Computed values

1. Rb$_2$RhS$_2$ [Immm]: r2SCAN+rVV10 shifted to the HSE06 gap n (E ∥ a, λ = 589 nm) 0.27, n (E ∥ b, λ = 589 nm) 2.42, refractive index along the c axis at 589 nm 2.02